ZnAuSc (P-6m2) by r2SCAN meta-GGA -> wavelength (dip in reflectance) 560 nm, reflectance (dip in reflectance) 48 %
CuRh3La2As4 (P-4m2) by r2SCAN meta-GGA -> wavelength (dip in reflectance) 570 nm, reflectance (dip in reflectance) 36 %
La2GeSi2 (C2/m) by r2SCAN meta-GGA -> wavelength (dip in reflectance) 420 nm, reflectance (dip in reflectance) 44 %
BaRhInGe (P4/nmm) by r2SCAN meta-GGA -> wavelength (dip in reflectance) 520 nm, reflectance (dip in reflectance) 43 %
Sc4AsTeSe2 (P2/m) by r2SCAN meta-GGA -> wavelength (dip in reflectance) 580 nm, reflectance (dip in reflectance) 23 %
Nb3TaHf (Cmcm) by r2SCAN meta-GGA -> wavelength (dip in reflectance) 530 nm, reflectance (dip in reflectance) 43 %
orthorhombic Cu2GeSe3 (Imm2) by r2SCAN meta-GGA -> wavelength (dip in reflectance) 610 nm, reflectance (dip in reflectance) 26 %
In5PtSc (P4/mmm) by r2SCAN meta-GGA -> wavelength (dip in reflectance) 440 nm, reflectance (dip in reflectance) 55 %
PtRhFe6 (P4/mmm) by r2SCAN meta-GGA -> wavelength (dip in reflectance) 420 nm, reflectance (dip in reflectance) 51 %
SnZn5Ag4 (Immm) by r2SCAN meta-GGA -> wavelength (dip in reflectance) 470 nm, reflectance (dip in reflectance) 56 %
AuRh2Y6Te3 (C2/m) by r2SCAN+rVV10 -> wavelength (dip in reflectance) 630 nm, reflectance (dip in reflectance) 28 %
TlCd3Ba4 (I4/mmm) by r2SCAN meta-GGA -> wavelength (dip in reflectance) 740 nm, reflectance (dip in reflectance) 55 %
Nb6Ta5Zr (Immm) by r2SCAN meta-GGA -> wavelength (dip in reflectance) 550 nm, reflectance (dip in reflectance) 43 %
WB2 (R-3m) by r2SCAN meta-GGA -> wavelength (dip in reflectance) 510 nm, reflectance (dip in reflectance) 43 %
IrPtSr2N2 (Pmmm) by r2SCAN meta-GGA -> wavelength (dip in reflectance) 500 nm, reflectance (dip in reflectance) 32 %
ErCr2Si2 (I4/mmm) by r2SCAN meta-GGA -> wavelength (dip in reflectance) 460 nm, reflectance (dip in reflectance) 40 %
AlZnPt2Y (I-4m2) by r2SCAN meta-GGA -> wavelength (dip in reflectance) 460 nm, reflectance (dip in reflectance) 38 %
Ir3HfB4 (P63/m) by r2SCAN meta-GGA -> wavelength (dip in reflectance) 440 nm, reflectance (dip in reflectance) 45 %
Pd3NiCa2As4 (P-4m2) by r2SCAN meta-GGA -> wavelength (dip in reflectance) 440 nm, reflectance (dip in reflectance) 30 %
Pt3InB (R-3m) by r2SCAN meta-GGA -> wavelength (dip in reflectance) 590 nm, reflectance (dip in reflectance) 52 %
Sc3MnRh4 (R-3m) by r2SCAN meta-GGA -> wavelength (dip in reflectance) 410 nm, reflectance (dip in reflectance) 35 %
CuZr2As (P21/m) by r2SCAN meta-GGA -> wavelength (dip in reflectance) 460 nm, reflectance (dip in reflectance) 41 %
Ir2NbTiSr (I-4m2) by r2SCAN meta-GGA -> wavelength (dip in reflectance) 570 nm, reflectance (dip in reflectance) 42 %
Pt4TiCa2Ge3 (P-4m2) by r2SCAN meta-GGA -> wavelength (dip in reflectance) 670 nm, reflectance (dip in reflectance) 46 %
LaZnGa2Al (I-4m2) by r2SCAN meta-GGA -> wavelength (dip in reflectance) 430 nm, reflectance (dip in reflectance) 55 %
Sr2Al3Si (Pmm2) by r2SCAN meta-GGA -> wavelength (dip in reflectance) 490 nm, reflectance (dip in reflectance) 39 %
Ca5MgGa6 (Immm) by r2SCAN meta-GGA -> wavelength (dip in reflectance) 490 nm, reflectance (dip in reflectance) 54 %
NbRh6Zn5 (Cmmm) by r2SCAN meta-GGA -> wavelength (dip in reflectance) 580 nm, reflectance (dip in reflectance) 52 %
AlTi6As2 (P-62m) by r2SCAN meta-GGA -> wavelength (dip in reflectance) 550 nm, reflectance (dip in reflectance) 41 %
AuRhTi2 (P4/mmm) by r2SCAN meta-GGA -> wavelength (dip in reflectance) 390 nm, reflectance (dip in reflectance) 49 %
ScRhPtCu (F-43m) by r2SCAN meta-GGA -> wavelength (dip in reflectance) 410 nm, reflectance (dip in reflectance) 44 %
Co2SrSi (R-3m) by r2SCAN meta-GGA -> wavelength (dip in reflectance) 490 nm, reflectance (dip in reflectance) 44 %